First-principles data

GaP (R-3m), at 4 GPa
functional: DFT-LDA
(V − V_0)/V_0: -4.253 %

Ni2SeO (P4/mmm), external pressure of 7.5 GPa
functional: DFT (PBEsol)
(V − V_0)/V_0: -4.370 %

FeB3N4 (P-6m2), external pressure of 1 GPa
functional: PBE+D3(BJ)
(V − V_0)/V_0: -2.935 %

CuBiS2 (P3m1), external pressure of 6 GPa
functional: DFT (PBEsol)
(V − V_0)/V_0: -8.102 %

WMoP2Br2 (P-6m2), external pressure of 0.5 GPa
functional: rev-vdW-DF2
(V − V_0)/V_0: -0.776 %

MoSn4S10 (P-3m1), external pressure of 4 GPa
functional: rVV10
(V − V_0)/V_0: -8.192 %

Co6ZrSiGe5 (P6mm), external pressure of 10 GPa
functional: DFT (PBEsol)
(V − V_0)/V_0: -4.454 %

WMoO6 (P4/mmm), external pressure of 3 GPa
functional: DFT (PBE)
(V − V_0)/V_0: -1.313 %

GePb2C2 (R3m), external pressure of 3 GPa
functional: rVV10
(V − V_0)/V_0: -5.442 %

CuPt-ordered InGaP2 (R3m), at 1.5 GPa
functional: DFT (PBEsol)
(V − V_0)/V_0: -1.933 %

Ca2LaCP (P4mm), external pressure of 6 GPa
functional: r2SCAN meta-GGA
(V − V_0)/V_0: -14.20 %

Ti2CO2 (I-4m2), external pressure of 6 GPa
functional: DFT (PBEsol)
(V − V_0)/V_0: -8.833 %

KAgBrI (R3m), external pressure of 0.5 GPa
functional: DFT (PBE)
(V − V_0)/V_0: -2.528 %

Sr2HfTiO6 (P4/mmm), external pressure of 10 GPa
functional: DFT (PBEsol)
(V − V_0)/V_0: -4.898 %

GeWO5 (I4mm), external pressure of 3 GPa
functional: DFT (PBEsol)
(V − V_0)/V_0: -2.121 %

In2TeSe (P4/mmm), external pressure of 1.5 GPa
functional: r2SCAN meta-GGA
(V − V_0)/V_0: -2.945 %

WMoS2Te2 (P3m1), external pressure of 4 GPa
functional: rev-vdW-DF2
(V − V_0)/V_0: -6.749 %

K2CdHgCl6 (P4/mmm), external pressure of 4.5 GPa
functional: DFT (PBEsol)
(V − V_0)/V_0: -9.536 %

AlB3N4 (P-6m2), at 2 GPa
functional: rev-vdW-DF2
(V − V_0)/V_0: -8.045 %

BaTi3O6 (P4/mmm), external pressure of 3 GPa
functional: DFT (PBE)
(V − V_0)/V_0: -1.702 %

ZrWO5 (I4mm), at 7.5 GPa
functional: DFT-LDA
(V − V_0)/V_0: -5.668 %

tellurium(II) iodide (P42/mnm), external pressure of 1 GPa
functional: PBE+D3(BJ)
(V − V_0)/V_0: -7.412 %

LuWAs3 (R-3c), external pressure of 4 GPa
functional: DFT (PBEsol)
(V − V_0)/V_0: -3.696 %

rutile niobium(IV) oxide, external pressure of 6 GPa
functional: r2SCAN meta-GGA
(V − V_0)/V_0: -2.213 %